{"formula": "gaseous W(PF3)", "case": "name: (trifluorophosphine)tungsten", "xc": "ωB97M-V//ωB97X-D3(BJ)", "remark": "a ground state's spin is unsure", "septet electronic energy relative to the quintet [eV]": -0.08}
{"formula": "gaseous Mo(OMe)⁻", "case": "quintet, anion of: methoxomolybdenum", "xc": "PBE0-D3(BJ)//ωB97X-D3(BJ)", "septet electronic energy relative to the quintet [eV]": 0.06}
{"formula": "gaseous FeOF⁺", "case": "quintet, cation of: fluorooxoiron", "xc": "PBE0-D3(BJ)//ωB97X-D3(BJ)", "remark": "a ground state's spin is unsure", "septet electronic energy relative to the quintet [eV]": 0.21}
{"formula": "gaseous Mn(allyl)2⁻", "case": "quintet, anion of: bis(allyl)manganese", "xc": "B2GP-PLYP-D3(BJ)//ωB97X-D3(BJ)", "remark": "a ground state's spin is unsure", "septet electronic energy relative to the quintet [eV]": 0.03}